Within WC, Sr$_{2}$Ir$_{2}$GaSi (P4mm, tetragonal) (in the unit cell of Sr$_{2}$Ir$_{2}$GaGe) is found to have a DOS near E$_{F}$ (about ±0.2 eV) of 0.489 states/eV per atom.

Within r2SCAN meta-GGA, Ta4W5 (P-3m1) is found to have a DOS near E$_{F}$ (about ±0.2 eV) of 0.655 states/eV per atom.

Within HSE12s, β-molybdenum diboride (under an applied pressure of 2.5 GPa) is found to have a DOS near E$_{F}$ (about ±0.2 eV) of 0.254 states/eV per atom.

Sc$_{6}$CuP$_{2}$ (P$\bar{6}$2m, hexagonal) was studied in PBEsol+SOC, where its DOS near E$_{F}$ (about ±0.2 eV) equals 1.722 states/eV per atom and its highest spin moment of any atom equals 0.000 μB.

Within HSE06 hybrid DFT, Ti2MoAl2 (C2/m) is found to have a DOS near E$_{F}$ (about ±0.2 eV) of 0.465 states/eV per atom, a polycrystalline shear modulus in the Voigt-Reuss-Hill approximation of 80.25 GPa, an E$_{VRH}$ of 202.2 GPa, a polycrystalline Poisson's ratio ν (Hill average) of 0.260, a speed of sound (longitudinal, polycrystalline) of 6.929 km/s and a polycrystalline shear wave velocity of 3.945 km/s.

Sn2PbSi (C2) was studied in r2SCAN meta-GGA, where its DOS near E$_{F}$ (about ±0.2 eV) equals 0.058 states/eV per atom, its polycrystalline shear modulus in the Voigt-Reuss-Hill approximation equals 26.00 GPa, its E$_{VRH}$ equals 65.59 GPa, its polycrystalline Poisson's ratio ν (Hill average) equals 0.261, its speed of sound (longitudinal, polycrystalline) equals 3.639 km/s and its polycrystalline shear wave velocity equals 2.069 km/s.

Within optB88-vdW, LaCoP (I4$_{1}$md, tetragonal) is found to have a DOS near E$_{F}$ (about ±0.2 eV) of 1.065 states/eV per atom.

Rh2CdHg3 (Cmmm) (+1.5% uniaxial strain along [010]) was studied in HISS+SOC, where its DOS near E$_{F}$ (about ±0.2 eV) equals 0.238 states/eV per atom, its strain energy per atom equals 1.337 meV atom⁻¹ and its uniaxial stress (tension positive) equals 1.556 GPa.

Within SOGGA, yttrium disilicide (P6/mmm, hexagonal) (uniaxial strain ε = +0.8% along [0001]) is found to have a DOS near E$_{F}$ (about ±0.2 eV) of 0.575 states/eV per atom, a ⟨v$_{F}$⟩ of 7.007 10⁵ m/s, a strain energy per atom of 0.565 meV atom⁻¹ and a uniaxial stress (tension positive) of 1.014 GPa.

HfTaInAl (P4mm, tetragonal) was studied in MS2, where its DOS near E$_{F}$ (about ±0.2 eV) equals 0.489 states/eV per atom.

Within DFT (PBEsol), Mg$_{2}$Ti$_{2}$Zr (I4/mmm, tetragonal) is found to have a DOS near E$_{F}$ (about ±0.2 eV) of 0.872 states/eV per atom, a polycrystalline shear modulus in the Voigt-Reuss-Hill approximation of 30.96 GPa, an E$_{VRH}$ of 80.64 GPa, an elastic constant C$_{11}$ of 141.2 GPa, an elastic constant C$_{12}$ of 10.12 GPa and an elastic constant C$_{13}$ of 62.53 GPa.

Within DFT (PBEsol), SnGe (P$\bar{6}$m2, hexagonal) (ε = +1.5% along [0001], all other strain components zero) is found to have a DOS near E$_{F}$ (about ±0.2 eV) of 0.063 states/eV per atom, a strain energy per atom of 2.321 meV atom⁻¹ and a uniaxial stress (tension positive) of 1.683 GPa.